Calculations on aluminum antimonide (AlSb) [Pa3̄, No. 205] with DFT (LDA) (remark: doubtful: it includes the strain energy of another functional's geometry) yield a relative energy vs. the P1 polymorph of -134.3 meV per atom. With DFT-PBEsol, we obtain for WO3 [Pm-3m] (remark: doubtful: it includes the strain energy of another functional's geometry) a relative energy vs. the P1 polymorph of -10.22 meV per atom. Calculations on GeSi7 [P-43m] with DFT-PBE (remark: doubtful: it includes the strain energy of another functional's geometry) yield a relative energy vs. the P1 polymorph of 0.50 meV per atom. Calculations on α-quartz silica [P3₂21, No. 154] with WC (remark: doubtful: it includes the strain energy of another functional's geometry) yield a relative energy vs. the P1 polymorph of -29.12 meV per atom. With DFT-PBE, we obtain for rhombohedral potassium iodate (R3 symmetry before relaxation) a relative energy vs. the P1 polymorph of 5.62 meV per atom.